copper monoxide [I4/m], neutral H in an interstitial position, 32-atom supercell / GGA-PBEsol / density of electronic states g(E) within roughly 0.4 eV on either side of the Fermi level: 0.533 states/eV per atom
LaNiGe [P63/mmc] / PET-OMat-S (machine-learned potential) / C44: 29.33 GPa / Voigt-Reuss-Hill Poisson ratio ν_VRH: 0.368 / longitudinal wave velocity of the polycrystalline aggregate: 4.040 km/s / isotropic aggregate V_S: 1.847 km/s / Debye temperature from elastic wave velocities: 223.5 K
intermetallic Hf2Zn(100) slab [I4/mmm], 9.6 Å thin film / r²SCAN / surface formation energy: 2.1 J/m2
intermetallic MnFe2Pt8 [C2/m] / vdW-DF2 / net magnetization: 1.1 Bohr magnetons per atom
Hf4NiSn [P4/mcc], Ge substituting for Sn, 1 in 4 / GGA-PBEsol / substitutional energy: -1.0 eV
thallium mercury indium chloride (TlHgInCl6) [P312], neutral In self-interstitial, 27-atom supercell / r²SCAN / net μ_spin per cell: 1 μB / largest local magnetic moment (spin contribution): 0.354 μB
magnesium lead sulfide (Mg2PbS3) [P-3m1] / GGA-PBEsol / compression modulus: 71 GPa
Au8Ag3Ga2 [Cmmm], (110) surface, 13.9 Å film / r²SCAN / E_vac − E_F: 4.6 eV
Sc2BiSbTe6, Br dopant on a Te site (site 1 of 6) in a sheet, 1 out of 12 / GGA-PBEsol (remark: doubtful) / E_vac − E_F: 4.5 eV
RbTl3Ta2S2Br10 [Pmm2] / GGA-PBEsol / V/N: 30 A^3/atom
cesium cadmium nickel fluoride (Cs2CdNiF6) [Fm-3m] / DD-r²SCANH (remark: not the ground state) / calculated largest energy gap near the Fermi level: 7.982 eV / calculated E_LUMO − E_HOMO: 7.982 eV / largest local magnetic moment (spin contribution): 1.851 μB
CoO2, sheet / PBEsol+DMFT / largest paramagnetic-state d-shell local moment at long times: 0.687 μB / max. d-shell μ_inst: 1.558 μB
SrPtPoO6 [P312] / GGA-PBEsol / lowest optical phonon frequency at Γ (imaginary shown as negative): 104.7 cm^-1
intermetallic Y2CoZn(110) slab [P4/mmm], 4.8 Å thin film / HSEsol / calculated band gap: 0.0 eV
H4MnAs3NS6 [R3], P dopant on a N site, 1 out of 4 / r²SCAN+rVV10 / net μ_spin per cell: 20 μB / largest local magnetic moment (spin contribution): 4.447 μB
intermetallic CoGa2Al6 [P-62m] / GGA-PBEsol / V/N: 16 A^3/atom